{"compound": "hafnium", "space_group": "P63/mmc", "system": "Si dissolved", "method": "PBEsol on r2SCAN geometries", "remark": "the same calculation in r2SCAN missed its lab check on differences between solutes", "activation energy for vacancy-mediated diffusion at equilibrium, referenced to the most stable site [eV]": 3.36}
{"compound": "intermediate in the aqueous cleavage of the Si-C bond of Si(OH)3-C2H5 (a cluster model of a low-k film, as made or after a plasma) by HF2⁻", "system": "3 further explicit waters, etchant at 1 mol/L, associative path; at this point: adduct", "method": "B3LYP-D4/C-PCM", "Si(central)–C(leaving) bond length [Å]": 1.881, "new Si–F bond length [Å]": 1.754, "new bond–leaving group bond angle [deg]": 93}
{"compound": "cobalt", "space_group": "Fm-3m", "system": "one helium atom captured by a single vacancy, ferromagnetic state, He–Co coordination number 12", "method": "r2SCAN on rescaled RPBE geometries", "remark": "not checked against measurements; this functional tends to overestimate metals' moments", "interstitial He–vacancy binding energy without zero-point correction (positive = attractive) [eV]": 2.96, "ZPE-corrected binding energy Eb between interstitial He and the vacancy (RPBE ZPE, positive when binding is favourable) [eV]": 2.97}
{"compound": "interstitial H near the interface of Al2O3 on cation-terminated In0.5Ga0.5As(001)", "system": "4.3 Å into the In0.5Ga0.5As from interface 1, the upper cation-terminated (001) face of In0.5Ga0.5As against Al2O3, bonded to 1 As at charge +1, bonded to 1 Ga at charge -1", "method": "r²SCAN", "remark": "one site in one model; one charge is only metastable; its depth differs with its charge; the same calculation in HSE06 missed its lab check", "ε(+1/0) − E_VBM, In0.5Ga0.5As [eV]": 0.81, "ε(+1/-1) − E_VBM, In0.5Ga0.5As [eV]": 0.50}
{"compound": "t-ZrO2 (001) slab in vacuum (P42/nmc, 4 cation layers)", "system": "orientation given for a 3.6 × 3.6 × 5.2 Å bulk cell, each surface carrying 2 adsorbed H2O per 26 Å²", "method": "r2SCAN on r2SCAN+rVV10 geometries", "remark": "the same calculation in r2SCAN+rVV10 missed its lab check; it may have no barrier to the lower form; only metastable", "specific surface energy (mean of both faces, relative to the crystal and free H2O at 0 K) [J m⁻²]": 0.03, "mean H2O uptake energy per molecule, relative to the adsorbate-free film (negative if downhill) [eV]": -1.079}
{"compound": "wurtzite aluminum nitride", "system": "strontium atom occupying an aluminum lattice site (SrAl), total magnetization (μB): 3 for q = +2, 2 for q = +1, metastable minimum for q = +1", "method": "DD-r2SCAN", "remark": "the spin is unsure; such values missed their lab check", "structural relaxation energy of the q = +2 state from the atomic positions of the q = +1 state [eV]": 0.84, "Huang–Rhys factor on the q = +2 potential energy surface, starting from the q = +1 structure": 18, "energy of the effective phonon mode at charge +2, 1D configuration coordinate for the +2/+1 transition [meV]": 38, "structural relaxation energy of the q = +1 state from the atomic positions of the q = +2 state [eV]": 0.83, "Huang–Rhys factor on the q = +1 potential energy surface, starting from the q = +2 structure": 17, "energy of the effective phonon mode at charge +1, 1D configuration coordinate for the +2/+1 transition [meV]": 40}
{"compound": "o-Hf0.5Zr0.5O2(100)/a-SiO2 heterostructure", "system": "Si atom (bonded to 3 O at 1.60 to 1.75 Å and 1 Hf at 2.96 Å; 1.3 Å from the defect's centre; 0.2 Å into the amorphous SiO2 from the interface) at an O vacancy (charge 0; 0.4 Å into the orthorhombic Hf0.5Zr0.5O2 from the interface) in a stack", "method": "PBEsol ΔSCF on HSE06 geometries", "remark": "atoms' shifts narrowly missed their lab check; one small model of the interface; the alloy is an ordered stand-in; the frozen core made Si's shifts 12% too large in test molecules", "Si 2p chemical shift relative to the same atom in the absence of the defect [eV]": -1.08, "Si 2p binding-energy shift excluding final-state screening, vs. the same atom with no defect [eV]": -0.56, "ΔEB^final(Si 2p), screening term only, vs. the same atom without the defect [eV]": -0.52}
{"compound": "BN", "system": "recoiling N atom, hexagonal BN structure, bonded to 3 B, 192-atom cell at 0 K, at r2SCAN+rVV10's lattice, kicked along [0.76 -1 0.24 -0.22], 24° from pointing at a bonded neighbour, on a line that passes 0.6 Å from the B atom 1.3 Å ahead, one trajectory after a recoil of 32.6 eV", "method": "r²SCAN", "remark": "not checked against measurements", "stored defect energy after relaxation [eV]": 9.32}
{"compound": "dissociation of adsorbed CH3OH into adsorbed CH3O and H on the Ru(0001) surface precovered with 1.9 MeCp ligands per nm²", "system": "1.59 nm² of surface per periodic cell", "method": "r2SCAN+rVV10//rev-vdW-DF2", "remark": "the same calculation in rev-vdW-DF2 missed its lab check on clean surfaces' barriers; the clean surface's cell may differ in width", "change in apparent activation energy relative to the clean surface, both measured from the gas phase [eV]": 0.04}
{"compound": "amorphous In2O3", "system": "In atom (bonded to 5 O; 3.02 Å from the defect) at an O vacancy (charge +2; the missing O was bonded to 4 In; nearest metals In at 2.1 Å, In at 2.1 Å, In at 2.6 Å, In at 3.0 Å and In at 3.5 Å)", "method": "LAK on r2SCAN geometries", "remark": "such values missed their lab check, which had only other elements; a learned potential made the glass", "¹¹⁵In NQCC (C_Q) [MHz]": -367}
{"compound": "initially clean W(110) with 1.2 O atoms added per nm²", "system": "recoil ejection of W from the surface, W launched straight out along the surface normal, E_recoil = 11.45 eV, 10×W-W + 1×W-O bonds, 1.16 Å under the highest atom, A = 0.85 nm², T = 0 K, one run", "method": "r2SCAN molecular dynamics", "highest force resisting the escape of W from the surface [eV/Å]": 4.13, "displacement of W along the outward surface normal at the maximum restoring force [Å]": 0.54, "exit angle relative to the surface normal as the tungsten breaks free [deg]": 17, "in-plane kinetic energy of W on leaving the surface [eV]": 0.06, "total kinetic energy of the slab atoms at the moment the W comes clear [eV]": 0.38, "maximum substrate atom displacement at the moment of W escape [Å]": 0.30}
{"compound": "bare p(2x2) Ge(100) slab with buckled Ge–Ge dimers", "system": "band of the wag of CH2 bonded to C and N (mixed with the umbrella of CH3 bonded to C; 4 modes per cell) at the reacting site after the step Hf(NEtMe)4 → Hf(NEtMe)3* + NEtMe*, cell covering 1.3 square nanometres", "method": "rev-vdW-DF2", "remark": "not checked against measurements; the product may have lower forms", "surface-normal component of the infrared intensity per cell [km/mol]": 4.4}